Computed values

Task: estimate the r2SCAN+U+rVV10 result for Li$_{2}$MnI$_{5}$ [Cm].
Answer: energy above the ground-state hull 100 meV per atom, mass density 4.28 g/cc and ΔH$_{f}$ (incl. SOC) -0.891 eV atom⁻¹

Q: What does r2SCAN+rVV10 give for CsPb(BF$_{4}$)Br$_{2}$ [P$\bar{4}$m2]?
A: The NN B–F separation is 1.40 Å, the NN Pb–F separation is 2.77 Å, the NN Pb–Br separation is 2.95 Å and the NN Cs–F separation is 3.37 Å.

Task: estimate the DFT-r2SCAN result for Ti$_{13}$Si$_{3}$ [Pmm2].
Answer: plasma frequency 1.41 eV, Fermi velocity v$_{F}$ (rms) 1.36 ×10⁵ m/s, resistivity–mean free path product (ρλ) 37.8 ×10⁻¹⁶ Ω m², smallest principal plasma frequency 1.27 eV, maximum plasma frequency 1.50 eV and electrical resistivity times electron mean free path (ρ·λ) for transport along the best axis 33.2 ×10⁻¹⁶ Ω m²

Task: estimate the DFT-r2SCAN result for the Mössbauer hyperfine parameters of 121Sb in Ba$_{2}$Au$_{6}$SnSb [C2/m].
Answer: isomeric shift of Sb referred to InSb -0.42 mm/s, quadrupole coupling eQV_zz at the Sb site -9.65 mm/s, zz component of the Sb electric-field-gradient tensor in its principal axis system 22.0 ×10²¹ V/m² and (V$_{xx}$ − V$_{yy}$)/V$_{zz}$ at the Sb site 0.58

Q: What does r2SCAN+SOC give for BaB$_{2}$S$_{4}$ [Cccm]?
A: The SOC-induced valence-band spin splitting is 0.00 meV, the linear-in-k valence-band spin-splitting parameter is 0.00 eV Å, the conduction-band spin splitting is 0.00 meV and the linear spin-splitting coefficient of the conduction band is 0.00 eV Å.

Q: What does DFT-r2SCAN give for Rh$_{5}$CuGa$_{4}$ [P4/mmm]?
A: The PDOS(E$_{F}$) of rhodium 4d orbitals per eV per atom of Rh is 0.43, the PDOS(E$_{F}$) of copper 3d orbitals per eV per atom of Cu is 0.28, the PDOS(E$_{F}$) of gallium 4s orbitals per eV per atom of Ga is 0.013 and the PDOS(E$_{F}$) of gallium 4p orbitals per eV per atom of Ga is 0.085.

Q: What does DFT-r2SCAN give for Fe$_{2}$Al$_{13}$ [P$\bar{1}$]?
A: The elastic shear modulus is 57.2 GPa, the elastic modulus (E) is 144 GPa, the Poisson's ratio ν is 0.26, the mass density is 3.44 g/cc, the bulk modulus (K) is 99.8 GPa and the universal anisotropy index (5G_V/G$_{R}$ + K$_{V}$/K$_{R}$ − 6) is 0.20.

Q: What does DFT-r2SCAN give for Zr$_{3}$Ir$_{2}$PdZn$_{2}$Al [Amm2]?
A: The real permittivity ε′ at 633 nm is 6.7 and the imaginary permittivity ε″ at 633 nm is 22.

Task: estimate the DFT-r2SCAN result for ScMg$_{4}$Rh$_{5}$ [P4/mmm].
Answer: number of electrons in occupied 3d states per Sc atom 1.8, mean energy of the filled scandium 3d states measured from the Fermi level -2.37 eV, number of electrons in occupied 4d states per Rh atom 8.8 and mean energy of the filled rhodium 4d states measured from the Fermi level -1.92 eV

Q: What does r2SCAN+rVV10 give for Ca$_{5}$Sb$_{2}$ [C2/c]?
A: The elastic tensor component C$_{46}$ is 2.8 GPa.

Q: What does r2SCAN+rVV10 give for BaLa$_{2}$MnSe$_{5}$ [I4/mcm]?
A: The m* of holes parallel to the (001) plane is 1.8 m₀ and the hole mass parallel to the c-axis is 1.4 m₀.

Task: estimate the r2SCAN+U result for NaTlUF$_{6}$ [P$\bar{3}$1c].
Answer: splitting between the top valence band and the next same-spin band 0.00 eV and depth of the opposite-spin valence-band top below the VBM 2.61 eV

Q: What does r2SCAN+rVV10 give for BiPd$_{2}$Te$_{3}$ [P$\bar{3}$m1]?
A: The elastic tensor component C$_{11}$ is 98.0 GPa, the elastic tensor component C$_{12}$ is 47.2 GPa, the elastic tensor component C$_{13}$ is 49.1 GPa, the elastic tensor component C$_{33}$ is 74.2 GPa, the elastic tensor component C$_{44}$ is 34.9 GPa and the elastic tensor component C$_{14}$ is 16.3 GPa.

Q: What does DFT-r2SCAN give for Y2Pt3GaAl4 [P-4m2]?
A: The color coordinate L* is 79, the CIE a* is 4, the CIELAB b* is 10 and the CIE 1976 a,b chroma is 11.

Q: What does r2SCAN+rVV10 give for C13H15NO3 [Cc]?
A: The conduction-band effective mass is 28.00 m₀.

Task: estimate the DFT-r2SCAN result for Sr$_{3}$Mg$_{4}$Ga$_{4}$ [Immm].
Answer: number of electrons in occupied 4s states per Ga atom 1.6, mean energy of the filled gallium 4s states measured from the Fermi level -5.89 eV, number of electrons in occupied 4p states per Ga atom 3.4 and mean energy of the filled gallium 4p states measured from the Fermi level -1.40 eV

Task: estimate the DFT-r2SCAN result for Ti$_{3}$AlN [Cmcm].
Answer: average interband contribution to Im(ε) in the 800–2500 nm range 25

Q: What does DFT-r2SCAN give for LiMg2TcN4 [Pmn21]?
A: The NN Tc–N separation is 1.79 Å, the NN Mg–N separation is 2.05 Å and the NN Li–N separation is 2.07 Å.

Q: What does DFT-r2SCAN give for Ba$_{3}$SrPt$_{2}$O$_{9}$ [P$\bar{3}$m1]?
A: The elastic tensor component C$_{11}$ is 204 GPa, the elastic tensor component C$_{12}$ is 90.1 GPa, the elastic tensor component C$_{13}$ is 87.7 GPa, the elastic tensor component C$_{33}$ is 147 GPa, the elastic tensor component C$_{44}$ is 68.0 GPa and the elastic tensor component C$_{14}$ is -10.4 GPa.

Task: estimate the DFT-r2SCAN result for CaZrP$_{2}$ [R$\bar{3}$m].
Answer: elastic shear modulus 59.2 GPa, elastic modulus (E) 144 GPa, Poisson's ratio ν 0.22, mass density 3.77 g/cc, bulk modulus (K) 85.8 GPa and universal anisotropy index (5G_V/G$_{R}$ + K$_{V}$/K$_{R}$ − 6) 0.51

Q: What does DFT-r2SCAN give for La$_{3}$Ag$_{2}$N [Cmmm]?
A: The NN La–N separation is 2.58 Å and the nearest-neighbour spacing d(Ag–Ag) is 2.89 Å.

Task: estimate the r2SCAN+rVV10 result for KLuBeSe$_{3}$ [Cmcm].
Answer: m$_{h}$* (∥ a) 0.22 m₀, hole mass parallel to the c-axis 3.0 m₀ and hole effective mass along b 3.2 m₀

Q: What does DFT-r2SCAN give for ScAg$_{3}$Zn$_{2}$ [P6$_{3}$/mmc]?
A: The Zn NQCC (absolute value) is 11.3 MHz and the highest ν$_{NQR}$(Zn) is 3.39 MHz.

Task: estimate the DFT-r2SCAN result for SrCoNiAs$_{2}$ [I$\bar{4}$m2].
Answer: Co NQCC (absolute value) 30.4 MHz, highest ν$_{NQR}$(Co) 6.52 MHz, zz component of the Ni electric-field-gradient tensor in its principal axis system -1.83 ×10²¹ V/m², (V$_{xx}$ − V$_{yy}$)/V$_{zz}$ at the Ni site 0.00, Ni NQCC (absolute value) 7.15 MHz and highest ν$_{NQR}$(Ni) 3.58 MHz

Q: What does DFT-HSE06 give for MgSe [I4/m]?
A: The calculated minimum direct energy gap is 3.75 eV and the bandgap calculated with spin–orbit coupling (SOC) is 3.69 eV.
In the lab, MgSe (zinc blende, F-43m) shows a band gap of 4.05 eV (300 K). In the lab, MgSe (zincblende, F-43m) shows a band gap of 4.0 eV.

Task: estimate the DFT-r2SCAN result for NdMnB$_{4}$ [Pbam].
Answer: ⟨q$_{Bader}$⟩(Nd) 1.60 e, ⟨q$_{Bader}$⟩(Mn) 0.74 e and ⟨q$_{Bader}$⟩(B) -0.58 e

Task: estimate the r2SCAN+U result for CrTaO$_{5}$ [Pnma].
Answer: volume dependence of the magnetic moment, ∂ln m/∂ln V 0.80 and bulk modulus (K) 127 GPa

Task: estimate the DFT-r2SCAN result for Hf$_{5}$BN$_{4}$ [I4/m].
Answer: N NQCC (absolute value) 0.303 MHz and highest ν$_{NQR}$(N) 0.253 MHz

Task: estimate the DFT-r2SCAN result for La2Rh2Cu [Immm].
Answer: PDOS(E$_{F}$) of lanthanum 5d orbitals per eV per atom of La 0.64, PDOS(E$_{F}$) of lanthanum 4f orbitals per eV per atom of La 0.069, PDOS(E$_{F}$) of rhodium 4d orbitals per eV per atom of Rh 0.30 and PDOS(E$_{F}$) of copper 3d orbitals per eV per atom of Cu 0.13

Q: What does DFT-r2SCAN give for CrGa$_{2}$ [P4/mmm]?
A: The elastic tensor component C$_{11}$ is 191 GPa, the elastic tensor component C$_{12}$ is -17.4 GPa, the elastic tensor component C$_{13}$ is 41.1 GPa, the elastic tensor component C$_{33}$ is 149 GPa, the elastic tensor component C$_{44}$ is 73.6 GPa and the elastic tensor component C$_{66}$ is 15.8 GPa.

Q: What does DFT-r2SCAN give for ScCoSn2 [Cmcm]?
A: The Co NQCC (absolute value) is 40.1 MHz, the highest ν$_{NQR}$(Co) is 7.71 MHz, the zz component of the Sn electric-field-gradient tensor in its principal axis system is 14.3 ×10²¹ V/m² and the (V$_{xx}$ − V$_{yy}$)/V$_{zz}$ at the Sn site is 0.41.

Task: estimate the r2SCAN+rVV10 result for AuTeSe [P3m1].
Answer: color coordinate L* 94, CIE a* -1, CIELAB b* 6 and CIE 1976 a,b chroma 6